Calculated properties

Sr3Pd4In2 in C2/m; r2SCAN; palladium 4d occupation number per atom 9.5; E$_{F}$-referenced center of mass of the occupied Pd 4d partial DOS -2.84 eV; indium 5s occupation number per atom 1.4; E$_{F}$-referenced center of mass of the occupied In 5s partial DOS -5.72 eV; indium 5p occupation number per atom 2.4; E$_{F}$-referenced center of mass of the occupied In 5p partial DOS -2.31 eV
rhombohedral Cr2 O6 Sn1 Zn1 in R3, rhombohedral; r²SCAN+U; tin 5p occupation number per atom 0.9; mean energy of the filled tin 5p states measured from the valence band edge -4.80 eV; oxygen 2p occupation number per atom 5.1; mean energy of the filled oxygen 2p states measured from the valence band edge -3.45 eV
C2H8Br3CuNO in P-1; r²SCAN+rVV10; carbon 2p occupation number per atom 2.8; mean energy of the filled carbon 2p states measured from the valence band edge -5.71 eV; oxygen 2p occupation number per atom 4.8; mean energy of the filled oxygen 2p states measured from the valence band edge -4.33 eV; bromine 4p occupation number per atom 5.5; mean energy of the filled bromine 4p states measured from the valence band edge -1.89 eV
cubic Al1 Eu1 H6 Na1 in F-43m, cubic; r2SCAN; europium 5d occupation number per atom 1.5; mean energy of the filled europium 5d states measured from the valence band edge -5.04 eV; europium 4f occupation number per atom 7.0; mean energy of the filled europium 4f states measured from the valence band edge -0.33 eV; aluminum 3p occupation number per atom 2.1; mean energy of the filled aluminum 3p states measured from the valence band edge -5.75 eV